{"compound": "gaseous Zr(NH2)(NMe2)", "system": "name: amido(dimethylamido)zirconium", "method": "ωB97M-V//ωB97X-D3(BJ)", "remark": "a ground state's spin is unsure; spin-contaminated", "energy of the relaxed anion relative to the anion at the neutral geometry [eV]": -0.09}
{"compound": "zinc blende InP", "system": "Li on the In site, N_defect = 1e20 cm^-3, charge state -2, free-carrier scattering omitted", "method": "PBEsol (partly with r2SCAN force constants) + T-matrix and Boltzmann transport", "remark": "the same calculation in r2SCAN missed its lab check on dopants that give free carriers; the defect's scattering is probably a little low; the change in the bonds probably reaches beyond the atoms calculated", "phonon thermal conductivity k_ph at room temperature for a Casimir length of 20 nm [W/(m K)]": 3.19, "phonon thermal conductivity k_ph at room temperature for a Casimir length of 100 nm [W/(m K)]": 6.16, "phonon thermal conductivity k_ph at room temperature for a Casimir length of 1000 nm [W/(m K)]": 11.2}
{"compound": "*MoCl4 → *MoCl3 + *Cl on Mo(110) predosed with chlorine to 8.0 atoms nm⁻²", "system": "periodic surface cell of 1.12 square nanometres", "method": "rev-vdW-DF2", "remark": "the barrier may be far too high, as the path may not begin at the reactant's lowest pose", "length of the breaking Mo-Cl bond in the transition state [Å]": 2.75, "transition-state imaginary-mode wavenumber with immobile slab atoms, sign dropped [1/cm]": 76, "net atomic Bader charges summed over the adsorbate in the transition state [e]": -1.05, "ΔZPE‡ (forward) [eV]": -0.02}
{"compound": "gas-phase dissociative electron attachment e⁻ + MoCl(NMe2) → MoCl + NMe2⁻", "method": "PBE0-D3(BJ)//ωB97X-D3(BJ)", "remark": "not checked against measurements", "0 K thermochemical threshold energy [eV]": 2.52}
{"compound": "Ge (Fd-3m) with Ga on 1.56% of the Ge sites (6.8×10²⁰ cm⁻³)", "system": "periodic array of neutral dopants, at the undoped r2SCAN lattice, no spin-orbit coupling, conduction band edge taken at L", "method": "HSE06 on r2SCAN geometries", "remark": "not checked against measurements", "number of delocalised holes introduced per dopant": 1}
{"compound": "Hf-doped wurtzite AlN with Hf on 6.25% of cation sites and charge-compensating vacancies on 2.08% of cation sites", "system": "cell relaxed to zero stress, single Al44Hf3N48 SQS, lowest-energy polarization inversion path found with no imposed uniformity, 48 f.u.", "method": "r²SCAN", "remark": "not checked against measurements", "barrier height for polarization switching [meV per formula unit]": 76.8}
{"compound": "gaseous Sc(SiH3)3", "system": "name: tris(silyl)scandium", "method": "ωB97X-D3(BJ)", "Hirshfeld partial charge on scandium [e]": 0.59, "Hirshfeld charge on each silyl ligand [e]": -0.20}
{"compound": "single Rh atom on suspended single-layer 1H-TaS2 with one V_S in the top face", "method": "r2SCAN+rVV10 on rev-vdW-DF2 geometries", "remark": "this method missed its lab check; noisy, as this method makes the sheet falsely magnetic", "E_b at the lowest-energy site, relative to the free atom (positive = bound) [eV]": 5.19, "penetration transition-state energy vs. free atom [eV]": -2.86, "energy change from an adatom on the pristine sheet to the most stable site [eV]": -1.22, "relative energy of the pass-through transition state (zero: adatom on pristine sheet) [eV]": 1.11}
{"compound": "the gas-phase dissociation Ir(OMe)3 → Ir(OMe)2 + OCH3", "method": "ωB97M-V//ωB97X-D3(BJ)", "remark": "not checked against measurements; a ground state's spin is unsure", "BDE(0 K) [eV]": 2.68}
{"compound": "bare anatase TiO2(101) slab", "system": "ordered monolayer of the phosphonic acid C2H7O3P (R-PO(OH)2 → RPO3H* + H*, R = ethyl, H* on a surface anion), 2.58 molecules per square nanometre, with 1 in the computational cell", "method": "r2SCAN+rVV10 on rev-vdW-DF2 geometries", "remark": "not checked against measurements", "grafting energy per molecule from the vapour onto the ungrafted surface (favourable when negative) [eV]": -2.63}
{"compound": "Te(NCO) + NCO⁺ product channel in the gas-phase dissociation of Te(NCO)2⁺", "method": "ωB97M-V//ωB97X-D3(BJ)", "remark": "not checked against measurements", "energy of dissociation at 0 K [eV]": 5.57}
{"compound": "the gas-phase reaction CrO2H2 → CrO2H + H", "method": "a collision-limit estimate on CCSD(T)//PBE0-D3(BJ)", "remark": "not checked against measurements; a large T1 diagnostic; the program warned about an electronic state", "log10(k∞,max/s⁻¹) at 200 °C": -8.6, "log10(k∞,max/s⁻¹) at 300 °C": -4.1, "log10(k∞,max/s⁻¹) at 400 °C": -1.0}